B20 RhGe (space group P213), (001) surface, 9.7 Å film by PBE → E_vac − EF 4.48 eV
boron arsenide, freestanding sheet by PBE → electron affinity 4.23 eV